Computed values

HSE06 gives Cs2Zn5(HPO4)6·4H2O [P-1] a calculated band gap of 6.40 eV.

r2SCAN gives Gd3Ru4Si12 [Cmce] a volume of 16.1 Å³/atom.

r2SCAN+U+rVV10 gives Tl2CaMnBr6 [R-3] a formation energy of -1.43 eV/atom.

r2SCAN+U gives Mg8V5O16 [P1] a gap slope with pressure of -2.9 meV/GPa, a calculated gap slope with log volume of 0.49 eV, a calculated least direct gap slope with log volume of 0.43 eV, a log moment slope with log volume of 0.22 and a hydrostatic bulk modulus of 166 GPa.